Simulation summary

orthorhombic perovskite BaTiO3, Ba interstitial
functional: r2SCAN with HSE06 band edges
remark: By its imaginary polar vibration the perfect crystal would distort at 0 K, and these numbers are for the undistorted form
unpaired electrons (charge +2): 0.00
unpaired electrons (charge +1): 1

Sr2TiO3F2 (P4/nmm), Ti vacancy
functional: r2SCAN with HSE06 band edges
unpaired electrons (charge -4): 0.00

Ca3La3(BO3)5 (P63mc), Ca and La on each other's sites, charge: 0
functional: r2SCAN
energy to exchange two nearby atoms: 0.99 eV

ZnTe, Ta migration by the interstitial mechanism, zinc-blende, charge +1, unpaired electrons: 2
functional: RPA+ on r2SCAN's orbitals
remark: The search reached its limit of time before it had tried every likely hop, so a lower path is likelier than usual; this method missed its lab check
migration barrier (in all three dimensions): 1.26 eV